* amorphous SiN:H containing 20 at.% hydrogen (modeled as Si44N62H26), reaction Si-H + CH3OH → Si-OCH3 + H2 of one molecule with one Si-H bond, for a single site chosen for its low-energy transition state, bond length 1.47 Å, the Si under attack bound to 1 H and 3 N and the departing H to 1 Si: rev-vdW-DF2 on r2SCAN+rVV10 geometries (remark: not checked against measurements; the glass is a bond-switching model) energy of the pre-reaction complex relative to the gas-phase molecule and the bare glass -0.93 eV